Q: What does vdW-DF-cx give for Sc2I3Br3 (R3)?
A: The electron effective mass is 1.69 m₀.

Q: What does r²SCAN give for GaYBN3 (P3m1)?
A: The calculated density is 5.041 g cm⁻³, the mean nearest-neighbour (NN) spacing is 1.814 angstrom, the length of lattice vector a is 3.173 angstrom, the c-axis lattice parameter is 7.991 angstrom and the mean bond length between the Y site and its 4 nearest neighbours is 2.158 angstrom.